Calculated properties

gaseous La(NH2)(OiPr)2, name: amidodiisopropoxolanthanum; ωB97X-D3(BJ); charge on the La atom from Hirshfeld population analysis (HPA) 0.99 e; Hirshfeld partial charge on the amido ligand -0.32 e; Hirshfeld charge on each isopropoxo ligand -0.34 e